Cl on O's site in a stack of amorphous HfO<sub>2</sub> between TiN(001) electrodes with 5.2 more O per nm², interface #1, 2.3 Å from the electrode's outermost atomic layer, first shell of 1 Hf and 1 Ti, 8.6×10¹³/cm²
functional: r2SCAN meta-GGA
remark: one site in one model; not checked against measurements
E<sub>f</sub>(E<sub>F</sub>,electrode) relative to molecular Cl<sub>2</sub> and molecular O<sub>2</sub>: 1.20 eV

a single Rh adatom on bare AlN(10-10)
functional: transition-state theory on rev-vdW-DF2 with r²SCAN+rVV10's prefactor
remark: the same calculation in r2SCAN+rVV10 missed its lab check on barriers
hopping rate per path in the easiest direction at 25 °C: 30000 s⁻¹
hopping rate per path in the easiest direction at 100 °C: 1.2e+06 s⁻¹
hopping rate per path in the easiest direction at 250 °C: 7.2e+07 s⁻¹
hopping rate per path in the easiest direction at 400 °C: 7.2e+08 s⁻¹

gas-phase dissociative ionization e⁻ + SiMe(NHMe) → Si(NHMe)⁺ + CH3 + 2 e⁻
functional: B2GP-PLYP-D3(BJ)//ωB97X-D3(BJ)
remark: not checked against measurements
thermodynamic threshold energy at 0 K: 9.61 eV

a-SiO_x with x = 1.75 (simulation cell: Si<sub>40</sub>O<sub>70</sub>), reaction Si-Si + H2O → Si-OH + H-Si of one molecule with one Si-Si bond, at one 2.32 Å bond picked for a low transition state and as typical, with the attacked Si bonded to 3 O and 1 Si, and the leaving Si to 3 O and 1 Si at angles of 103°, 111° and 119° to the bond
functional: r²SCAN on r²SCAN+rVV10 geometries
remark: the same calculation in r2SCAN+rVV10 missed its lab check on reaction energies; the glass is a bond-switching model; other bonds change too
reaction energy relative to the gas-phase molecule and the pristine glass (negative = exothermic): -0.28 eV

HBr adsorbed on bare Cu(100), coverage 0.99 per nm², intact
functional: r²SCAN+rVV10
remark: this method missed its lab check; at best metastable, as a reacted form is lower in r2SCAN+rVV10
adsorbate binding energy E<sub>b</sub> (more negative = stronger binding): -0.30 eV

sapphire (aluminum oxide), Co<sub>i</sub> center, spin magnetic moments of 0 and 1 μB in charge states +3 and +2, respectively, metastable in charge state +2
functional: DD-r²SCAN
remark: a lower electronic state was found
mass-weighted displacement ΔQ between charge states +3 and +2: 1.37 amu^½ Å
maximum displacement of any atom between the q = +3 and q = +2 geometries: 0.14 angstrom

an O vacancy holding one H in amorphous In-Ga-Zn oxide (In:Ga:Zn = 3:2:1), mean over sites
functional: HSE06 (relaxed in HSE06)
remark: a learned potential made the glass; not checked against measurements
reaction energy of H<sub>2</sub> gas with the vacancy to fill it, per H atom, charge 0 empty and +1 filled, Fermi level at the conduction band edge (CBM), negative if favorable: -0.43 eV
reaction energy of H<sub>2</sub> gas with the vacancy to fill it, per H atom, charge +2 empty and +1 filled, Fermi level at the conduction band edge (CBM), negative if favorable: -0.29 eV

dissociative attachment process e + GeCl<sub>2</sub>Br → Br + GeCl<sub>2</sub>⁻ in the gas phase
functional: B2GP-PLYP-D3(BJ)//ωB97X-D3(BJ)
remark: not checked against measurements
thermodynamic threshold energy at 0 K: -0.03 eV

gas-phase dissociative electron attachment e⁻ + PtMe3 → PtMe2⁻ + CH3
functional: PBE0-D3(BJ)//ωB97X-D3(BJ)
remark: not checked against measurements
thermodynamic threshold energy at 0 K: 0.45 eV

AlN (wurtzite), Gd content 33.3% of cation sites, zero stress, single Al<sub>32</sub>Gd<sub>16</sub>N<sub>48</sub> SQS, homogeneous polarization switching via the nonpolar h-BN-like phase
functional: HSE06 on r²SCAN+rVV10 geometries
remark: not checked against measurements
barrier height for polarization switching: 243.1 meV per formula unit

clean Mo(110) vs. amorphous SiO<sub>2</sub> with 4.1 OH/nm², initial uptake of tricarbonyl(cycloheptatriene)molybdenum after the inhibitor pyridine (100 Pa; a full layer wherever it stays), gas-phase precursor at a pressure of 10 Pa
functional: transition-state theory on rev-vdW-DF2//r²SCAN+rVV10 (no better than guessing on published processes)
remark: this method missed its lab check on sticking probabilities; first steps on ideal surfaces, not a film's selectivity; one patch of a glass that a learned potential made; the limits are for a further step that takes 1 s or no time; the slab has a lower form; this approach missed its lab check on selectivity; uptake on Mo(110) is rough; uptake on SiO2 may be too low
lower limit of log10 r<sub>uptake</sub>(Mo(110)) − log10 r<sub>uptake</sub>(SiO<sub>2</sub>) at 150 °C: -34.1
lower limit of log10 r<sub>uptake</sub>(Mo(110)) − log10 r<sub>uptake</sub>(SiO<sub>2</sub>) at 250 °C: -27.9
lower limit of log10 r<sub>uptake</sub>(Mo(110)) − log10 r<sub>uptake</sub>(SiO<sub>2</sub>) at 350 °C: -23.7
upper limit of log10 of the uptake rate on Mo(110) over that on SiO<sub>2</sub> at 150 °C: -32.3
upper limit of log10 of the uptake rate on Mo(110) over that on SiO<sub>2</sub> at 250 °C: -24.1
upper limit of log10 of the uptake rate on Mo(110) over that on SiO<sub>2</sub> at 350 °C: -18.5

second transition state in the aqueous cleavage of the Si-O bond of SiH(OSiH3)2-OSiH3 (a cluster model of hydrogen silsesquioxane) by H3PO4, 3 further explicit waters, etchant at 1 mol/L, associative path; at this point: Si-O breaks and H transfer
functional: B3LYP-D4/C-PCM
internuclear distance of the scissile Si–O bond to the leaving group: 1.868 angstrom
magnitude of the imaginary wavenumber: 506 1/cm

gaseous BH(OiPr), name: hydrido(isopropoxo)boron
functional: B2GP-PLYP-D3(BJ)//ωB97X-D3(BJ)
remark: not checked against measurements
VIE: 7.64 eV
IP_ad: 5.91 eV
EA (adiabatic): -0.02 eV
negative-ion vertical detachment energy: 0.29 eV

an extra Li atom in amorphous Zr2Al2O7, charge 0, mean over cells
functional: r²SCAN+rVV10 on r²SCAN geometries
remark: not checked against measurements; a learned potential made the glass; a lower path may be missing; charge or spin leaves the guest in some cells
migration barrier over 10 Å from the lowest-energy site: 1.99 eV

gas-phase DI process e⁻ + MoCl<sub>3</sub>(NH<sub>2</sub>) → 2e⁻ + MoCl<sub>3</sub>⁺ + NH<sub>2</sub>
functional: PBE0-D3(BJ)//ωB97X-D3(BJ)
remark: not checked against measurements
thermodynamic threshold energy at 0 K: 12.01 eV

monoclinic IGZO (InGaZnO<sub>4</sub>) (space group P2/m, no. 10), Hg<sub>Ga</sub> center, Ga and Zn ordered in rows, charge 0, spin 1/2, about Cs symmetry, nucleus: In with 6 O at 2.15 to 2.22 Å, 5.67 Å from the atom with the most spin, mean of 2 alike
functional: DD-PBE0 on HSE06 geometries
remark: the isotropic part lacks core polarization
¹¹⁵In isotropic hyperfine constant: -26.8 MHz
¹¹⁵In dipolar hyperfine coupling T (A∥ = A<sub>iso</sub> + 2T): 0.55 MHz